{"compound": "OsAl", "space_group": "Pm-3m", "system": "Pt on Os's site, rich limits set by the pure elements or spontaneous vacancies, ignoring other compounds", "method": "optB86b-vdW on r2SCAN geometries", "remark": "not checked against measurements", "defect formation energy of dissolved Pt, Os-rich chemical potentials, bulk Pt reference [eV]": -1.59, "defect formation energy of dissolved Pt, Al-rich chemical potentials, bulk Pt reference [eV]": -2.32}
{"compound": "Ti5Si3", "space_group": "P63/mcm", "system": "Y on Ti's site, the lowest of the inequivalent sites", "method": "RPBE on r2SCAN geometries", "remark": "not checked against measurements", "solution energy of Y relative to bulk Y and bulk Ti [eV]": 0.80}
{"compound": "Mo3Si", "space_group": "Pm-3n, no. 223", "system": "gold-for-silicon substitution (Au_Si)", "method": "PBEsol on r2SCAN geometries", "remark": "not checked against measurements", "solution energy of Au relative to bulk Au and bulk Si [eV]": 1.97}
{"compound": "La interstitial in a-Hf41Si11N48", "system": "initial guess: largest voids, structure relaxed, mean across sites", "method": "RPBE on r2SCAN geometries", "remark": "not checked against measurements; a learned potential made the glass", "solution energy referenced to bulk La [eV]": -0.06}
{"compound": "WSi2", "space_group": "I4/mmm, no. 139", "system": "antimony-for-tungsten substitution (Sb_W)", "method": "r2SCAN meta-GGA", "remark": "not checked against measurements; may not be converged with the cell's size", "solution energy of Sb relative to bulk Sb and bulk W [eV]": 7.59}
{"compound": "TiSi", "space_group": "Pnma, no. 62", "system": "osmium interstitial (Os_i)", "method": "PBEsol on r2SCAN geometries", "remark": "not checked against measurements", "solution energy of Os relative to bulk Os [eV]": 4.34}
{"compound": "CoTi", "space_group": "Pm-3m", "system": "C trapped at a vacancy of Co, C next to 2 Co and 4 Ti, including the vacancy's formation, C taken from CH4 with release of H2, removed Co referred to the pure element", "method": "RPBE on rescaled r2SCAN geometries", "remark": "not checked against measurements; run without spin, though r2SCAN and PBEsol would make the crystal ferromagnetic; a site further from the vacancy may bind it more", "heat of solution without zero-point correction [eV]": 1.74, "ZPE-corrected solution energy (ZPE from r2SCAN) [eV]": 1.21}
{"compound": "Ti3SiC2", "space_group": "P63/mmc, no. 194", "system": "chromium-for-titanium substitution (Cr_Ti), energetically preferred site among the inequivalent ones", "method": "r2SCAN meta-GGA", "remark": "not checked against measurements", "solution energy of Cr relative to bulk Cr and bulk Ti [eV]": 1.81}
{"compound": "IrO2", "space_group": "P42/mnm", "system": "Zn on Ir's site", "method": "RPBE on r2SCAN geometries", "remark": "not checked against measurements", "solution energy of Zn relative to bulk Zn and bulk Ir [eV]": -1.20}
{"compound": "RuTi", "space_group": "Pm-3m, no. 221", "system": "hafnium-for-titanium substitution (Hf_Ti)", "method": "r2SCAN meta-GGA", "remark": "not checked against measurements", "solution energy of Hf relative to bulk Hf and bulk Ti [eV]": 0.25}
{"compound": "B interstitial in a-NbN", "system": "initial guess: largest voids, structure relaxed, mean across sites", "method": "RPBE on r2SCAN geometries", "remark": "not checked against measurements; a learned potential made the glass", "solution energy referenced to bulk B [eV]": 0.41}
{"compound": "Au interstitial in a-Ru72B28", "system": "initial guess: largest voids, structure relaxed, mean across sites", "method": "r2SCAN meta-GGA", "remark": "not checked against measurements; a learned potential made the glass", "solution energy referenced to bulk Au [eV]": 1.90}
{"compound": "ScAl", "space_group": "Pm-3m, no. 221", "system": "gallium-for-scandium substitution (Ga_Sc), chemical potentials bounded by the elemental phases or spontaneous vacancy formation, competing compounds not considered", "method": "PBEsol on r2SCAN geometries", "remark": "not checked against measurements", "defect formation energy of dissolved Ga, Sc-rich chemical potentials, bulk Ga reference [eV]": 1.05, "defect formation energy of dissolved Ga, Al-rich chemical potentials, bulk Ga reference [eV]": 0.11}
{"compound": "Ni3Si", "space_group": "Pm-3m", "system": "P trapped at a vacancy of Ni, P next to 11 Ni and 1 Si, one Si atom moved from its own site to a site of Ni, including the vacancy's formation, P taken from PH3 with release of H2, removed Ni referred to the pure element", "method": "r2SCAN+rVV10 on rescaled r2SCAN geometries", "remark": "not checked against measurements", "heat of solution without zero-point correction [eV]": 0.23, "ZPE-corrected solution energy (ZPE from r2SCAN) [eV]": 0.04}
{"compound": "Ta5N6", "space_group": "P63/mcm, no. 193", "system": "manganese-for-tantalum substitution (Mn_Ta), energetically preferred site among the inequivalent ones", "method": "RPBE on r2SCAN geometries", "remark": "not checked against measurements; a structure wasn't relaxed in its final electronic state; the lone guest isn't fully relaxed", "solution energy of Mn relative to bulk Mn and bulk Ta [eV]": 0.74}
{"compound": "HfB2", "space_group": "P6/mmm, no. 191", "system": "iridium-for-hafnium substitution (Ir_Hf), chemical potentials bounded by the elemental phases or spontaneous vacancy formation, competing compounds not considered", "method": "optB86b-vdW on r2SCAN geometries", "remark": "not checked against measurements; may not be converged with the cell's size", "defect formation energy of dissolved Ir, Hf-rich chemical potentials, bulk Ir reference [eV]": 5.51, "defect formation energy of dissolved Ir, B-rich chemical potentials, bulk Ir reference [eV]": 2.39}
{"compound": "V2AlC", "space_group": "P63/mmc, no. 194", "system": "palladium-for-vanadium substitution (Pd_V)", "method": "optB86b-vdW on r2SCAN geometries", "remark": "not checked against measurements", "solution energy of Pd relative to bulk Pd and bulk V [eV]": 1.93}
{"compound": "Ta4N5", "space_group": "I4/m, no. 87", "system": "hydrogen interstitial (H_i), ground-state site, H source gas: H2", "method": "PBEsol on rescaled r2SCAN geometries", "remark": "not checked against measurements", "heat of solution without zero-point correction [eV]": 1.08, "ZPE-corrected solution energy (ZPE from r2SCAN) [eV]": 1.26}
{"compound": "Mo2C", "space_group": "Pbcn, no. 60", "system": "tantalum-for-molybdenum substitution (Ta_Mo)", "method": "RPBE on r2SCAN geometries", "remark": "not checked against measurements", "solution energy of Ta relative to bulk Ta and bulk Mo [eV]": -0.76}
{"compound": "AuAl2", "space_group": "Fm-3m", "system": "Os on Al's site, rich limits set by the pure elements or spontaneous vacancies, ignoring other compounds", "method": "PBEsol on r2SCAN geometries", "remark": "not checked against measurements", "defect formation energy of dissolved Os, Au-rich chemical potentials, bulk Os reference [eV]": 2.40, "defect formation energy of dissolved Os, Al-rich chemical potentials, bulk Os reference [eV]": 3.08}
{"compound": "Au", "space_group": "Fm-3m, no. 225", "system": "chlorine interstitial (Cl_i), ground-state site, Cl source gas: Cl2", "method": "r2SCAN+rVV10 on rescaled r2SCAN geometries", "remark": "not checked against measurements; the small cell strains the interstitial, raising its energy", "heat of solution without zero-point correction [eV]": 2.98, "ZPE-corrected solution energy (ZPE from r2SCAN) [eV]": 3.01}
{"compound": "Ti interstitial in a-Pd80Si20", "system": "initial guess: largest voids, structure relaxed, mean across sites", "method": "r2SCAN meta-GGA", "remark": "not checked against measurements; a learned potential made the glass", "solution energy referenced to bulk Ti [eV]": -1.14}
{"compound": "NiSi", "space_group": "Pnma", "system": "Os on Si's site, rich limits set by the pure elements or spontaneous vacancies, ignoring other compounds", "method": "optB86b-vdW on r2SCAN geometries", "remark": "not checked against measurements", "defect formation energy of dissolved Os, Ni-rich chemical potentials, bulk Os reference [eV]": 2.11, "defect formation energy of dissolved Os, Si-rich chemical potentials, bulk Os reference [eV]": 3.09}
{"compound": "TaC", "space_group": "Fm-3m, no. 225", "system": "beryllium interstitial (Be_i)", "method": "RPBE on r2SCAN geometries", "remark": "not checked against measurements", "solution energy of Be relative to bulk Be [eV]": 3.49}
{"compound": "VN", "space_group": "P-6m2, no. 187", "system": "rhodium-for-vanadium substitution (Rh_V)", "method": "optB86b-vdW on r2SCAN geometries", "remark": "not checked against measurements", "solution energy of Rh relative to bulk Rh and bulk V [eV]": 4.52}
{"compound": "an extra Be atom in organosilicate glass (SiCOH) with CH2 as a quarter of its bridges", "system": "charge 0, mean over cells' lowest sites", "method": "HSE06 on r2SCAN geometries", "remark": "not checked against measurements; the glass is a bond-switching model", "solution energy relative to a free Be atom [eV]": -2.78}
{"compound": "TiTaN2", "space_group": "I41/amd", "system": "H trapped at a vacancy of Ta, H next to 1 N, one Ti atom moved from its own site to a site of Ta, including the vacancy's formation, H taken from H2 gas, removed Ta referred to the pure element", "method": "r2SCAN meta-GGA", "remark": "not checked against measurements; the real crystal is probably full of vacancies, unlike this ideal one", "heat of solution without zero-point correction [eV]": 0.21, "solution energy E_sol including zero-point energy [eV]": 0.37}
{"compound": "TiAlN2", "space_group": "I41/amd, no. 141", "system": "Cl bound to the N vacancy, Cl adjacent to 3 Al, 3 Ti, 2 N (vacancy creation included, Cl from HCl → H2 release, removed N to the pure element)", "method": "RPBE on rescaled r2SCAN geometries", "remark": "not checked against measurements", "heat of solution without zero-point correction [eV]": 5.60, "ZPE-corrected solution energy (ZPE from r2SCAN) [eV]": 5.62}
{"compound": "Ag interstitial in a-GeSe2", "system": "in charge state -1, EF = (E_VBM + E_CBM)/2, averaged over the most favourable site per cell", "method": "HSE06 on r2SCAN geometries", "remark": "not checked against measurements; a learned potential made the glass; the guest binds to a flaw of the glass in some cells", "solution energy relative to a free Ag atom [eV]": -2.49}
{"compound": "NbSi2", "space_group": "P6222, no. 180", "system": "molybdenum-for-niobium substitution (Mo_Nb)", "method": "RPBE on r2SCAN geometries", "remark": "not checked against measurements", "solution energy of Mo relative to bulk Mo and bulk Nb [eV]": 0.38}
{"compound": "Ti interstitial in a-Al2O3", "system": "charge state 0, ground-state site in each structural model, averaged over models", "method": "r2SCAN+rVV10 on r2SCAN geometries", "remark": "not checked against measurements; a learned potential made the glass; charge or spin leaves the guest in some cells", "solution energy referenced to bulk Ti [eV]": 1.83, "solution energy relative to a free Ti atom [eV]": -3.04}
{"compound": "glassy Sc2O3", "system": "one Ar atom, most stable location in one simulation box, center-to-nearest-atom distance in undisturbed glass: 2.08 Å, shortest contact: Ar···O 2.66 Å", "method": "r2SCAN+rVV10", "remark": "not checked against measurements; a learned potential made the glass; bonds of the glass change", "insertion energy (from the gas phase, negative when bound) [eV]": 1.11, "ZPE term in the dissolution energy [eV]": 0.03}